Calculated properties

gaseous Cu(acac)(py), name: (acetylacetonato)(pyridine)copper
functional: binary-encounter-Bethe (BEB) theory on Hartree-Fock orbitals with an ωB97M-V threshold
remark: not checked against measurements; its ionization threshold is unsure
total electron-impact ionization cross section at 50 eV: 25.4 Å²
total electron-impact ionization cross section at 70 eV: 28.0 Å²
total electron-impact ionization cross section at 100 eV: 28.3 Å²
total electron-impact ionization cross section at 200 eV: 24.1 Å²
total electron-impact ionization cross section at 500 eV: 15.1 Å²
total electron-impact ionization cross section at 1000 eV: 9.46 Å²

gaseous Pt(CO)3(SMe2), name: tricarbonyl(dimethyl sulfide)platinum
functional: binary-encounter-Bethe (BEB) theory on G0W0 levels//ωB97X-D3(BJ)
remark: not checked against measurements
total electron-impact ionization cross section at 50 eV: 24.6 Å²
total electron-impact ionization cross section at 70 eV: 26.3 Å²
total electron-impact ionization cross section at 100 eV: 25.9 Å²
total electron-impact ionization cross section at 200 eV: 21.0 Å²
total electron-impact ionization cross section at 500 eV: 12.6 Å²
total electron-impact ionization cross section at 1000 eV: 7.70 Å²

gaseous AlH2(NH3), name: amminedihydridoaluminium
functional: binary-encounter-Bethe (BEB) theory on G0W0 levels//ωB97X-D3(BJ)
remark: not checked against measurements
total electron-impact ionization cross section at 50 eV: 8.21 Å²
total electron-impact ionization cross section at 70 eV: 8.07 Å²
total electron-impact ionization cross section at 100 eV: 7.41 Å²
total electron-impact ionization cross section at 200 eV: 5.46 Å²
total electron-impact ionization cross section at 500 eV: 3.04 Å²
total electron-impact ionization cross section at 1000 eV: 1.81 Å²

gaseous Ni(C2H4), name: (ethylene)nickel
functional: binary-encounter-Bethe (BEB) theory on G0W0 levels//ωB97X-D3(BJ)
remark: not checked against measurements
total electron-impact ionization cross section at 50 eV: 10.9 Å²
total electron-impact ionization cross section at 70 eV: 11.6 Å²
total electron-impact ionization cross section at 100 eV: 11.7 Å²
total electron-impact ionization cross section at 200 eV: 10.1 Å²
total electron-impact ionization cross section at 500 eV: 6.62 Å²
total electron-impact ionization cross section at 1000 eV: 4.24 Å²

gaseous Bi(vinyl)2, name: divinylbismuth
functional: binary-encounter-Bethe (BEB) theory on G0W0 levels//ωB97X-D3(BJ)
remark: not checked against measurements
total electron-impact ionization cross section at 50 eV: 15.8 Å²
total electron-impact ionization cross section at 70 eV: 16.0 Å²
total electron-impact ionization cross section at 100 eV: 15.0 Å²
total electron-impact ionization cross section at 200 eV: 11.3 Å²
total electron-impact ionization cross section at 500 eV: 6.41 Å²
total electron-impact ionization cross section at 1000 eV: 3.83 Å²

gaseous Mo(C6H6)(CO), name: (benzene)(carbonyl)molybdenum
functional: binary-encounter-Bethe (BEB) theory on G0W0 levels//ωB97X-D3(BJ)
remark: not checked against measurements
total electron-impact ionization cross section at 50 eV: 24.9 Å²
total electron-impact ionization cross section at 70 eV: 25.9 Å²
total electron-impact ionization cross section at 100 eV: 24.9 Å²
total electron-impact ionization cross section at 200 eV: 19.6 Å²
total electron-impact ionization cross section at 500 eV: 11.4 Å²
total electron-impact ionization cross section at 1000 eV: 6.92 Å²

gaseous MnCp(CO)(NH3), name: ammine(carbonyl)(cyclopentadienyl)manganese
functional: binary-encounter-Bethe (BEB) theory on Hartree-Fock orbitals with an ωB97M-V threshold
remark: not checked against measurements; a ground state's spin is unsure
total electron-impact ionization cross section at 50 eV: 18.8 Å²
total electron-impact ionization cross section at 70 eV: 20.2 Å²
total electron-impact ionization cross section at 100 eV: 20.1 Å²
total electron-impact ionization cross section at 200 eV: 16.6 Å²
total electron-impact ionization cross section at 500 eV: 10.1 Å²
total electron-impact ionization cross section at 1000 eV: 6.25 Å²

gaseous Cr(C2H4)(CO)4, name: tetracarbonyl(ethylene)chromium
functional: binary-encounter-Bethe (BEB) theory on G0W0 levels//ωB97X-D3(BJ)
remark: not checked against measurements
total electron-impact ionization cross section at 50 eV: 19.7 Å²
total electron-impact ionization cross section at 70 eV: 21.7 Å²
total electron-impact ionization cross section at 100 eV: 22.0 Å²
total electron-impact ionization cross section at 200 eV: 18.6 Å²
total electron-impact ionization cross section at 500 eV: 11.5 Å²
total electron-impact ionization cross section at 1000 eV: 7.13 Å²

gaseous Pt(CO)2(py), name: dicarbonyl(pyridine)platinum
functional: binary-encounter-Bethe (BEB) theory on Hartree-Fock orbitals with an ωB97M-V threshold
remark: not checked against measurements
total electron-impact ionization cross section at 50 eV: 21.7 Å²
total electron-impact ionization cross section at 70 eV: 23.4 Å²
total electron-impact ionization cross section at 100 eV: 23.3 Å²
total electron-impact ionization cross section at 200 eV: 19.1 Å²
total electron-impact ionization cross section at 500 eV: 11.6 Å²
total electron-impact ionization cross section at 1000 eV: 7.10 Å²

gaseous Si(OMe)2(OtBu), name: (tert-butoxo)dimethoxosilicon
functional: binary-encounter-Bethe (BEB) theory on G0W0 levels//ωB97X-D3(BJ)
remark: not checked against measurements
total electron-impact ionization cross section at 50 eV: 24.0 Å²
total electron-impact ionization cross section at 70 eV: 25.8 Å²
total electron-impact ionization cross section at 100 eV: 25.4 Å²
total electron-impact ionization cross section at 200 eV: 20.5 Å²
total electron-impact ionization cross section at 500 eV: 12.2 Å²
total electron-impact ionization cross section at 1000 eV: 7.40 Å²

gaseous Zr(NEtMe)4, name: tetrakis(ethylmethylamido)zirconium (TEMAZ)
functional: binary-encounter-Bethe (BEB) theory on G0W0 levels//ωB97X-D3(BJ)
remark: not checked against measurements
total electron-impact ionization cross section at 50 eV: 50.6 Å²
total electron-impact ionization cross section at 70 eV: 53.2 Å²
total electron-impact ionization cross section at 100 eV: 51.4 Å²
total electron-impact ionization cross section at 200 eV: 40.4 Å²
total electron-impact ionization cross section at 500 eV: 23.5 Å²
total electron-impact ionization cross section at 1000 eV: 14.2 Å²